Computed values

crystal	space group	system	functional	principal ¹³C hyperfine value (smallest in size) [MHz]	principal ¹³C hyperfine value (middle in size) [MHz]	principal ¹³C hyperfine value (largest in size) [MHz]	core-polarization part of the isotropic ¹³C hyperfine coupling [MHz]
4H-silicon carbide	P6_3mc	Ni incorporated on the Si sublattice, 4H polytype, charge -2, spin 1, on the hexagonal site of Si, about C3v symmetry, nucleus: C with 3 Si at 1.81 Å and 1 Ni at 2.03 Å, 2.03 Å from the atom with the most spin	HSE06	-0.91	-3.41	-3.41	-0.81
carbon	Fd-3m	H interstitial defect, charge 0, spin 1/2, about D3d symmetry, nucleus: C with 1 H at 1.13 Å and 3 C at 1.48 to 1.49 Å, with the most spin, mean of 2 alike	HSE06	77.0	77.0	233	-61.8